Simulation summary

CsAcS2 (space group R-3m, #166)
functional: r2SCAN+D3(BJ)-ATM
ε(0): 10.9

CsRbCdCa2O4 (space group Cm, #8)
functional: DFT (r2SCAN)
E_form: -1.94 eV per atom

Co2ZrGe2 (space group I4/mmm, #139)
functional: PBEsol+DMFT
largest persistent d-electron local moment in the paramagnet: 0.186 μ_B
largest instantaneous d-shell moment m_inst: 1.393 μ_B
QP mass enhancement: 1.321

AgGaSe2O8 (space group C2/m, #12)
functional: hybrid DFT (HSE06)
E_form: -0.83 eV per atom

K2LiSb (space group R3m)
functional: DFT (PBEsol)
mean atomic volume: 33.0 A^3/atom

Mg2Sc6O (space group Fm-3m, #225)
functional: DFT (r2SCAN)
K0: 66 GPa

InGaAlAs3 (space group C2221, #20)
functional: PET-OMAD-S+D3(BJ) (machine-learned potential)
remark: without LO-TO splitting
highest-frequency Γ mode without LO–TO splitting: 360 cm^-1

Sc8CuRuRh2 (space group I4/mmm, #139)
functional: PET-MAD-S 1.6 (machine-learned potential)
C44: 42.40 GPa
Voigt-Reuss-Hill Poisson ratio ν_VRH: 0.305
polycrystalline longitudinal elastic wave velocity vl: 4.857 km s⁻¹
vt (polycrystal): 2.573 km s⁻¹
Debye temperature from elastic constants: 318.6 K

CsKLi2ZrSe4 (space group P2, #3), uniaxial [100] strain of -3%
functional: MN15-L
calculated Eg: 2.66 eV

Ga2BP3 (space group P3m1, #156), uniaxial [0001] strain of -2.4%
functional: DFT (r2SCAN)
mean atomic volume: 17.1 A^3/atom

Sn4PbSe5 (space group I4/m), at 2 GPa
functional: DFT (PBEsol)
volume change: -3.311 %

Sc2In2S (space group R-3m, #166), uniaxial [11-20] strain of -1.5%
functional: DFT (PBEsol)
calculated Eg: 0.00 eV

In2Si2O7 (space group C2/m, #12)
functional: DD-r2SCANH
calculated Eg: 6.33 eV

GaAl3P2As2 (space group Pmm2, #25), 4.5 GPa
functional: DFT (r2SCAN)
mean atomic volume: 20.6 A^3/atom

Al2PSb (space group R3m, #160), uniaxial [0001] strain of +1.5%
functional: mBJ
calculated Eg (direct): 1.178 eV

Pb2AlTaO6 (space group Fm-3m, #225)
functional: DFT-LDA
directional harmonic mean hole mass ⟨1/mh*⟩⁻¹: 0.431 m_e

HfNi5 (space group Cmmm), -1.5% biaxial strain in the (100) plane
functional: DFT (PBEsol)
remark: doubtful: the average over energy may be far from the value at the Fermi level itself, and can even change the other way
density of states within about 0.2 eV of the Fermi energy: 1.006 states/eV per atom

Ga7AlN5As3 (space group P3m1, #156)
functional: DFT (PBEsol)
K0: 116 GPa

CsKH2Br4 (space group I422, #97)
functional: DFT (r2SCAN)
remark: doubtful
directional harmonic mean hole mass ⟨1/mh*⟩⁻¹: 1.177 m_e

In2AlGaSe4 (space group I-42m, #121)
functional: rVV10
density of states within about 0.2 eV of the Fermi energy: 0.041 states/eV per atom

CsRbHfCl2I4 (space group Cm, #8)
functional: hybrid DFT (HSE06)
mean atomic volume: 41.9 A^3/atom

Lu3AlC (space group Pm-3m), on the lattice of Y3AlC
functional: hybrid DFT (HSE06)
calculated Eg: 0.00 eV

In3Ga2Sb5 (space group R3m, #160)
functional: PET-OMat-S (machine-learned potential)
E_form: -0.10 eV per atom

CaNbP (space group P4/nmm, #129)
functional: DFT (PBEsol)
E_form: -0.86 eV per atom